ferroelectric orthorhombic (Pca2_1) Hf₀.₅Zr₀.₅O₂(111) sandwiched between short-circuited Rh(111) electrodes, 6 cation planes thick, ordered alloy, fcc Rh strained to fit the film, abrupt single-domain model, polarization counted from cubic fluorite, with 1/2 F added for each outermost cation at its top interface by PBEsol on r2SCAN+rVV10 geometries (remark: not checked against measurements; rough, as the potential in the film isn't linear; such voltages were far off in lab checks, mostly with the wrong sign) → built-in voltage (top electron barrier minus bottom, at zero displacement field) 0.06 V
capacitor at V = 0 (film: wurtzite Al₀.₆₇Sc₀.₃₃N (0001), both electrodes: TiN (111) with Ti termination), 8 cation planes thick, ordered alloy with zigzag chains of the rarer cation, rock-salt TiN strained to fit the film, abrupt single-domain model, with 1/3 H added for each outermost cation at its top interface by LDA on r2SCAN+rVV10 geometries (remark: not checked against measurements; the electrode is strained by up to 5.6%; such voltages were far off in lab checks, mostly with the wrong sign) → built-in voltage (top electron barrier minus bottom, at zero displacement field) -0.10 V
wurtzite Al₀.₆₇Sc₀.₃₃N(0001) thin-film capacitor with its top and bottom Mo(110) electrodes shorted together, 8 cation planes thick, ordered alloy with zigzag chains of the rarer cation, bcc Mo strained to fit the film, abrupt single-domain model, with W in place of the metal of the electrode's first plane at its top interface by PBEsol on r2SCAN+rVV10 geometries (remark: not checked against measurements; such voltages were far off in lab checks, mostly with the wrong sign) → built-in voltage (top electron barrier minus bottom, at zero displacement field) 0.00 V
shorted SrRuO₃(001)/PbTiO₃(001)/SrRuO₃(001) MFM stack (tetragonal P4mm ferroelectric, RuO₂ electrode termination), 17 cation planes thick, ending in PbO, cubic perovskite SrRuO3 strained to fit the film, abrupt single-domain model, with Ca in place of all the outermost cations at its top interface by PBEsol on r2SCAN+rVV10 geometries (remark: not checked against measurements; sensitive to spin; a band edge is near the Fermi level in r2SCAN+rVV10, so carriers may spill into the film; such voltages were far off in lab checks, mostly with the wrong sign) → built-in voltage (top electron barrier minus bottom, at zero displacement field) 0.07 V
a shorted capacitor of wurtzite Al0.67Sc0.33N (0001) between Pt(111) electrodes, 8 cation planes thick, ordered alloy with zigzag chains of the rarer cation, fcc Pt strained to fit the film, abrupt single-domain model, with W in place of the metal of the electrode's first plane at its top interface by LDA on r2SCAN+rVV10 geometries (remark: not checked against measurements; an electrode reconstructed; such voltages were far off in lab checks, mostly with the wrong sign) → built-in voltage (top electron barrier minus bottom, at zero displacement field) -0.81 V
a shorted capacitor of polar (Pca21) ZrO2 (001) between Ti-ended TiN(111) electrodes, 8 cation planes thick, rock-salt TiN strained to fit the film, abrupt single-domain model, polarization counted from cubic fluorite, with 1 O added for each outermost cation at its top interface by TASK on r2SCAN+rVV10 geometries (remark: not checked against measurements; such voltages were far off in lab checks, mostly with the wrong sign) → built-in voltage (top electron barrier minus bottom, at zero displacement field) 0.64 V
a shorted capacitor of polar (Pca21) Hf0.5Zr0.5O2 (001) between N-ended TiN(111) electrodes, 8 cation planes thick, ordered alloy, rock-salt TiN strained to fit the film, abrupt single-domain model, polarization counted from cubic fluorite, with 1 O added for each outermost cation at its top interface by PBEsol on r2SCAN+rVV10 geometries (remark: not checked against measurements; an electrode reconstructed; sensitive to spin; such voltages were far off in lab checks, mostly with the wrong sign) → built-in voltage (top electron barrier minus bottom, at zero displacement field) -0.19 V
ferroelectric o-phase (Pca21) HfO₂ (001) layer between two grounded Ti-terminated TiN (111) contacts, 8 cation planes thick, rock-salt TiN strained to fit the film, abrupt single-domain model, polarization counted from cubic fluorite, with 1 O removed for each outermost cation at its top interface by TASK on r2SCAN+rVV10 geometries (remark: not checked against measurements; electrons in the film probably pin an interface's barrier; such voltages were far off in lab checks, mostly with the wrong sign) → built-in voltage (top electron barrier minus bottom, at zero displacement field) -0.50 V
ferroelectric o-phase (Pca21) Hf₀.₅Zr₀.₅O₂ (001) layer between two grounded W (110) contacts, 8 cation planes thick, ordered alloy, bcc W strained to fit the film, single domain, polarization counted from cubic fluorite, with Sn in place of all the outermost cations at its top interface by r2SCAN+rVV10 (remark: not checked against measurements; an interface reacted; such voltages were far off in lab checks, mostly with the wrong sign) → built-in voltage (top electron barrier minus bottom, at zero displacement field) 0.38 V
a shorted capacitor of polar (Pca21) HfO2 (001) between W(110) electrodes, 8 cation planes thick, bcc W strained to fit the film, abrupt single-domain model, polarization counted from cubic fluorite, with 1/2 N added for each outermost cation at its top interface by PBEsol on r2SCAN+rVV10 geometries (remark: not checked against measurements; such voltages were far off in lab checks, mostly with the wrong sign) → built-in voltage (top electron barrier minus bottom, at zero displacement field) -0.09 V
a shorted capacitor of polar (Pca21) Hf0.5Zr0.5O2 (001) between Ta-ended TaN(111) electrodes, 8 cation planes thick, ordered alloy, rock-salt TaN strained to fit the film, abrupt single-domain model, polarization counted from cubic fluorite, with 1/2 O removed for each outermost cation at its top interface by RPBE on r2SCAN+rVV10 geometries (remark: not checked against measurements; an electrode reconstructed; such voltages were far off in lab checks, mostly with the wrong sign) → built-in voltage (top electron barrier minus bottom, at zero displacement field) -0.43 V
a shorted capacitor of tetragonal (P4mm) PbTiO3 (001) on SrO-ended SrRuO3(001) and under Pd(001), 17 cation planes thick, ending in TiO2, cubic perovskite SrRuO3 and fcc Pd strained to fit the film, abrupt single-domain model by RPBE on r2SCAN+rVV10 geometries (remark: not checked against measurements; sensitive to spin; a band edge is near the Fermi level in r2SCAN+rVV10, so carriers may spill into the film; carriers spilled into the film in r2SCAN+rVV10, so barriers and fields reflect a pinned band edge, not the interface; such voltages were far off in lab checks, mostly with the wrong sign) → built-in voltage (top electron barrier minus bottom, at zero displacement field) -0.31 V
ferroelectric orthorhombic (Pca2_1) Hf₀.₅Zr₀.₅O₂(111) sandwiched between short-circuited Pt(111) electrodes, 6 cation planes thick, ordered alloy, fcc Pt strained to fit the film, abrupt single-domain model, polarization counted from cubic fluorite, with Ta in place of all the outermost cations and 1/2 O added for each outermost cation at its top interface by TASK on r2SCAN+rVV10 geometries (remark: not checked against measurements; an electrode reconstructed; such voltages were far off in lab checks, mostly with the wrong sign) → built-in voltage (top electron barrier minus bottom, at zero displacement field) -0.47 V
ferroelectric o-phase (Pca21) ZrO₂ (001) layer between two grounded W (110) contacts, 8 cation planes thick, bcc W strained to fit the film, abrupt single-domain model, polarization counted from cubic fluorite, with 1 O removed for each outermost cation at its top interface by PBEsol on r2SCAN+rVV10 geometries (remark: not checked against measurements; such voltages were far off in lab checks, mostly with the wrong sign) → built-in voltage (top electron barrier minus bottom, at zero displacement field) -0.70 V
(001)-oriented polar orthorhombic Hf₀.₅Zr₀.₅O₂ film (space group Pca2_1) between two short-circuited RuAl(110) electrodes, 8 cation planes thick, ordered alloy, CsCl-type RuAl strained to fit the film, abrupt single-domain model, polarization counted from cubic fluorite, with 1/2 O removed for each outermost cation at its top interface by r2SCAN+rVV10 (remark: not checked against measurements; such voltages were far off in lab checks, mostly with the wrong sign) → built-in voltage (top electron barrier minus bottom, at zero displacement field) -0.19 V